Computed values

## hexagonal Sc2InAlO6 in P-6m2, on the lattice of Sc2GaAlO6
PW91 results
calculated E_gap: 3.0 eV

## orthorhombic LiAgF2 in Pmn21
HSE06@PBE results
calculated E_gap: 2.9 eV

## cubic NaSrIn3P4 in P-43m
HSE06 hybrid DFT results
calculated E_gap: 1.0 eV

## Sn3Se2Te in I4/mmm, on the lattice of Pb3Se2Te
HSE06 hybrid DFT results
remark: doubtful: the step to a band edge, which was taken from another method's bands, may not hold here
calculated E_gap: 0.0 eV